Computed values

With DFT (LDA), we obtain for charge-compensated Y/Ti co-doped polar orthorhombic HfO2 (Pca2_1) with Y on 6.25% and Ti on 3.12% of cation sites and vacancies on 1.56% of O sites (stress-free, one quasi-random Hf29Y2TiO63 cell) (remark: not checked against measurements) a one third of the trace of the optical dielectric tensor of 5.14.

With r2SCAN+rVV10, we obtain for single Ti atom on freestanding pristine monolayer GaSe (remark: this method missed its lab check; a lower state that displaces an atom of the sheet isn't counted) an E_bind at the most favourable binding site, free-atom reference, positive when bound of 2.47 eV and an energy change on moving one Ti atom from the bulk to its most stable site of 2.41 eV.

With DFT-r2SCAN, we obtain for lanthanum ruthenium aluminum boride (LaRu2Al2B) [#123] (r2SCAN structure) a ⟨vF⟩ of 4.60 ×10⁵ m/s.

With RPBE, we obtain for substitutional Cl on the Si site in zirconium silicide (Zr2Si) [#140] (remark: not checked against measurements) a relative formation energy of Cl (most stable site = 0) under extreme Zr-rich conditions, at which a native defect forms at no energy cost of 0.00 eV, a relative formation energy of Cl (most stable site = 0) under extreme Si-rich conditions, at which a native defect forms at no energy cost of 0.77 eV and a formation energy above that of the most favorable Cl site, for chemical potentials at the middle of their allowed range of 0.00 eV.

Calculations on the reaction cyclo[C(CH2CH3)(SiH)CHCHCHCH]* → (EtCp)* + SiH* on Ni/Si-terminated NiSi(111) with harmonic transition-state theory on rev-vdW-DF2 (remark: this method missed its lab check on barriers; the surface itself rearranges) yield a log10(k1/s⁻¹), forward step, T = 200 °C of 7.6, a log10(k1/s⁻¹), forward step, T = 300 °C of 8.6 and a log10(k1/s⁻¹), forward step, T = 400 °C of 9.3.

With r2SCAN+rVV10, we obtain for GaMe3 adsorbed on Si(100)-(2×1), with one H on each dimer atom (coverage 0.85 per nm², intact) (remark: at best metastable, as a reacted form is lower in r2SCAN+rVV10) a substrate deformation energy E_def,sub of 0.02 eV, an energy cost of distorting the adsorbate from its free geometry to its adsorbed geometry of 0.02 eV, an interaction energy between the deformed adsorbate and the deformed surface of -0.51 eV and an adsorption energy contribution from nonlocal vdW correlation of -0.30 eV.

Calculations on the reaction HCl(g) → HCl(surface, split or whole) on hydroxylated α-quartz SiO2(0001) (9.7 geminal silanols/nm²) after adsorption of 5.6 HCl/nm² (1.44 nm² cell) with RPA@PBEsol//r2SCAN+rVV10 (remark: not checked against measurements) yield an avg. reaction energy, zero to current coverage of -0.13 eV.

With rev-vdW-DF2, we obtain for the surface dissociation step SiClF* + * → SiF* + Cl* on Si/Ti-terminated Ti5Si3(0001) (remark: this method missed its lab check; the program warned about an electronic state; the barrier may be too low, as DFT didn't follow the whole path) an activation barrier relative to the adsorbed reactant of 0.49 eV.

Calculations on the gas-phase reaction Co(EtCp)2 → Co(EtCp)(CH3) + cyclo[C(CH2)CHCHCHCH] with ωB97M-V//PBE0-D3(BJ) (remark: this method missed its lab check on main-group barriers; a ground state's spin is unsure; a bond opens before this saddle, over an unknown barrier; the products need a change of spin) yield an activation enthalpy at 298 K (one step) of 261.2 kJ mol⁻¹.

With PBE0-D3(BJ)//ωB97X-D3(BJ), we obtain for gas-phase dissociative attachment (e + AlH(OSiH3) → SiH3O + AlH⁻) (remark: not checked against measurements) a reaction threshold energy from thermochemistry at 0 K of 3.95 eV.

With DFT-r2SCAN, we obtain for an O atom (bonded to 2 In and 1 Ga; 3.42 Å from the defect) at an O vacancy (charge 0; the missing O was bonded to 1 In and 2 Ga; nearest metals Ga at 1.5 Å, Ga at 1.7 Å, In at 2.4 Å, In at 3.2 Å and Ga at 3.6 Å) in non-crystalline InGaZnO4 formed by cooling at 3 kelvin per picosecond (remark: such values missed their lab check; a learned potential made the glass) a ¹⁷O QCC (C_Q) of -3.83 MHz and an EFG asymmetry parameter η of 0.86.

With transition-state theory on r2SCAN+rVV10, we obtain for the reaction Ga-O + H2O → Ga-OH + H-O of one molecule with one Ga-O bond in Ga2O3 glass (at one 1.79 Å bond picked for a low product, with the attacked Ga bonded to 4 O, and the leaving O to 2 Ga at an angle of 103° to the bond) (remark: not checked against measurements; a learned potential made the glass; other bonds change too; includes the molecule's move from another atom, where it may react more easily; the attacked bond doesn't fully break; no tunnelling or back reaction) a lg A at 25 °C (prefactor A in s⁻¹, incl. ZPVE contribution) of 14.8, a lg A at 400 °C (prefactor A in s⁻¹, incl. ZPVE contribution) of 14.4 and a lg A at 900 °C (prefactor A in s⁻¹, incl. ZPVE contribution) of 14.3.

Calculations on the elementary step AlI* → Al* + I* on Al/Ir-terminated IrAl(110) with rev-vdW-DF2 (remark: this method missed its lab check) yield an activation barrier relative to the adsorbed reactant of 0.58 eV and a transition-state energy relative to the gas-phase reactant of -2.82 eV.

Calculations on Hf_Si-V_Si pair in hafnium silicide (HfSi2) [#63] with DFT-PBEsol (remark: the same calculation in r2SCAN missed its lab check on diffusion in compounds) yield a c-axis diffusion activation energy Q, E_f + Em, stoichiometric composition at 300 °C of 5.19 eV and a migration barrier along the c axis relative to the lowest metastable state on the path of 0.95 eV.

With r2SCAN+rVV10, we obtain for an Hf(0001) substrate with a pseudomorphic Pt coating (3 monolayers) (remark: the slab's magnetism may be an artefact) a vacuum level relative to the Fermi level of 5.46 eV, a minimum interatomic distance between the first monolayer and substrate Hf of 2.70 angstrom, an abs(μ_spin) per atom (Hirshfeld, top layer) of 0.00 μB and a surface d-band center vs. EF, top layer of -1.96 eV.

With detailed balance with unit sticking on RPBE//rev-vdW-DF2, we obtain for AlHCl2 adsorbed on Al-terminated RuAl(100) (remark: the same calculation in rev-vdW-DF2 missed its lab check on binding energies) a log10(k_des/s⁻¹) at 200 °C of -1.2, a log10(k_des/s⁻¹) at 300 °C of 2.0 and a log10(k_des/s⁻¹) at 400 °C of 4.3.

With DD-r2SCAN, we obtain for substitutional Cr on the Hf site in m-HfO2 (in its lowest form at each charge) (remark: the supercell may bias an open shell's anisotropy; not checked against measurements) a rate of change of formation energy with (001) in-plane biaxial tensile strain at charge 0 of 191 meV/% and a strain coefficient of the formation energy for uniaxial stress along [100], tension positive, charge state q = 0 of 29 meV/%.

Calculations on gaseous O2 (name: oxygen) with binary-encounter-Bethe (BEB) theory on Hartree-Fock orbitals with an ωB97M-V threshold (remark: not checked against measurements; its ionization threshold is unsure) yield a total cross section for ionization by electron impact at 200 eV of 2.42 Å², a total cross section for ionization by electron impact at 500 eV of 1.58 Å² and a total cross section for ionization by electron impact at 1000 eV of 1.00 Å².

With PBE0-D3(BJ)/SMD//B3LYP-D4 with no outer waters, we obtain for the aqueous conversion of [NiF3(H2O)3] (octahedral, doublet) to [NiF3(H2O)3] (octahedral, quartet) (remark: not checked against measurements) a standard Gibbs energy change (ΔG°, 25 °C) of 14.5 kJ mol⁻¹.

With rev-vdW-DF2//r2SCAN+rVV10, we obtain for the reaction MoO2Br2 → MoO2Br2* (between the inhibitors) at a full inhibitor layer of bis(dimethylamino)dimethylsilane (bound by SiMe2(NMe2)2 → SiC6H17N2* + ½ H2; 2.0 per nm²) on Mo (110), bare (1.54 nm² cell) (remark: not checked against measurements; the inhibitors move aside, over an unknown barrier) a reaction energy before product desorption, relative to the separated reactants of -4.00 eV.

With transition-state theory on PBEsol with r2SCAN+rVV10's prefactor, we obtain for a single Mo adatom on Cu(111) with Pb in a quarter of its top layer (remark: not checked against measurements; the adatom is metastable, as it's lower once it enters or rearranges the surface; functionals disagree on its spin; the added element's arrangement is assumed) a k_hop per path along the easiest direction (T = 25 °C) of 2.2 s⁻¹, a k_hop per path along the easiest direction (T = 100 °C) of 560 s⁻¹, a k_hop per path along the easiest direction (T = 250 °C) of 310000 s⁻¹ and a k_hop per path along the easiest direction (T = 400 °C) of 1e+07 s⁻¹.

With rev-vdW-DF2//r2SCAN+rVV10, we obtain for the reaction Al* + 3 F* + TMEDA(g) → Al vacancy + AlF3(TMEDA)(g) (TMEDA = tetramethylethylenediamine) at a top Al atom (originally bonded to 5 F) on five-coordinate site of α-AlF3(01-12) (1.92 nm² cell) (remark: not checked against measurements) a net reaction energy per atom removed of 2.77 eV.

Calculations on Zn on B's site in Al7BN8 [Cm] (an ordered alloy) with r2SCAN with HSE06 band edges + a polaron self-interaction correction (remark: may be too deep; the host's gap may be too narrow; this method missed its lab check) yield an acceptor ionization energy (0/−) of 0.95 eV and a (0/−) defect level below the bottom of the conduction band of 4.13 eV.

Calculations on an O atom (in C9H9O3Ru; bonded to C; O-C 1.17 Å; one of 2 alike) of the adsorbed product of the step Ru(dmbd)(CO)3 → C9H9O3Ru* + H* (Ru(dmbd)(CO)3 dissociates at a C-H bond of one of the diene's methyls; dmbd = 2,3-dimethylbutadiene) on bare (111)-oriented platinum surface (coverage 0.94 per nm²) with r2SCAN+rVV10 (remark: the program warned about the relaxation's electronic state; the product may have lower forms) yield a height above the topmost non-hydrogen atom of the adsorbate-free surface of 2.7 angstrom.